Calculated properties

Q: What does SevenNet-l3i5 (machine-learned potential) give for Ba3Rh [Cmcm]?
A: The formation energy is -0.27 eV per atom.

Q: What does HSE12s give for the (001) surface of ZrMoGe [Pnma] (8.3 Å film)?
A: The density of states within about 0.2 eV of the Fermi level is 0.572 states/eV per atom.

Q: What does HSE06 give for triclinic Al3InN4O4Zn4 [P1]?
A: The onset of strong absorption (10 per μm) is 4.098 eV, the reflectance at 589 nm is 11.99 %, the refractive index at 589 nm is 2.059, the extinction coefficient at 589 nm is 0.000, the refractive index at 193 nm is 2.330 and the extinction coefficient at 193 nm is 0.492.

Q: What does PBEsol give for Sc on the Zr site (ScZr) (7-fold site) in hexagonal InPb3Zr5 [P6_3/mcm] (on 1 of 20 sublattice sites)?
A: The substitution energy is -0.19 eV.

Task: estimate the r2SCAN result for the (001) orthorhombic MgRu6V5 surface [Immm] (12.6 Å slab).
Answer: calculated band gap 0.00 eV

Q: What does HISS give for the (110) tetragonal Sc4Y surface [I4/mmm] (7.0 Å slab)?
A: The density of states within about 0.2 eV of the Fermi level is 1.148 states/eV per atom.

Task: estimate the HSE06 result for the (010) monoclinic Al4As2GaSb3 surface [Cm] (8.4 Å slab).
Answer: mean distance to the nearest neighbour 2.525 Å, distance between the film's outermost nuclei 7.144 Å and shortest distance between two atoms 2.429 Å

Task: estimate the r2SCAN+rVV10 result for a neutral Nb vacancy in VNbCSn [P-6m2] (32-atom cell).
Answer: density of states within about 0.4 eV of the Fermi level 0.642 states/eV per atom

Task: estimate the r2SCAN result for triclinic As2Cs2CuNi [P1].
Answer: energy of mixing from CsCuAs and CsNiAs in the C2/m structure 6.777 meV/atom

Q: What does r2SCAN give for the (101) tetragonal Te4Ti5 surface [I4/m] (10.3 Å slab)?
A: The mean distance to the nearest neighbour is 2.701 Å, the distance between the film's outermost nuclei is 9.192 Å and the shortest distance between two atoms is 2.625 Å.

Q: What does r2SCAN give for P substituting for S in CsLiFeS2 [Cmme] (1 in 12)?
A: The net spin moment of the cell is 23 μB and the largest spin moment on one atom is 3.397 μB.

Task: estimate the PBEsol result for the (10-10) surface of HfTiN2 [P-3m1] (8.9 Å film).
Answer: work function 3.92 eV

Task: estimate the HSE06 result for a (001)-oriented slab of MgN2Zr (~11 Å slab cut parallel to {11-20} of the hexagonal parent structure, with Cd occupying the outermost Mg sites).
Answer: ionization energy 4.34 eV

Q: What does r2SCAN+rVV10 give for tetragonal Br4Cl2PdRb2 [I4/mmm]?
A: The electron effective mass is 0.48 electron masses.

Q: What does r2SCAN+rVV10 give for Sc substituting for Au in TiAu2 [I4/mmm] (1 in 18)?
A: The density of states within about 0.4 eV of the Fermi level is 0.556 states/eV per atom, the spin polarisation near the Fermi level is 42.73 %, the net spin moment of the cell is 8.303 μB and the largest spin moment on one atom is 0.978 μB.

Q: What does PBEsol give for tetragonal HfO4Sn [I4_1/amd]?
A: The electron effective mass is 0.35 electron masses.